{"compound": "SrV2PdO8", "space_group": "P-3", "method": "r2SCAN+D3(BJ)-ATM", "static k value": 15.2}